Calculated properties

Task: estimate the optB88-vdW result for the (112̄0) face of Zn₂SSe (space group R3m, rhombohedral) (thickness t = 7.9 Å) (remark: doubtful: it includes the strain energy of another functional's geometry).
Answer: surface energy 0.53 J m⁻²